First-principles data

With GGA-PBE, we obtain for the CuPt-ordered GaAs0.5Sb0.5 (11-20) surface in R3m (t_film = 6.4 Å) an ionization energy of 4.8 eV.
Calculations on the (110) surface of zinc-blende GaSb in F-43m (13.0 Å film) with r2SCAN meta-GGA yield a calculated minimum direct band gap of 0.959 eV. Measurements on bulk GaSb (cubic, F-43m) find a band gap of 0.7 eV (300 K).
Calculations on a neutral silicon-on-platinum antisite defect (Si_Pt) in MnP-type platinum silicide (supercell of 32 atoms, under platinum-rich conditions) with PET-MAD-S 1.6 (machine-learned potential) yield a formation energy E_f of 4.3 eV.
With GGA-PBE, we obtain for the magnesium chromium molybdenum oxide Mg2CrMoO8 in Amm2 (remark: doubtful: it includes the strain energy of another functional's geometry) a heat of formation of -2.2 eV atom⁻¹.